Y2Sc4As3Te3 [P-1, #2]
functional: WC
remark: doubtful: it includes the strain energy of another functional's geometry
energy of mixing from Sc2AsTe and Y2AsTe in the R-3m structure: 10.10 meV/atom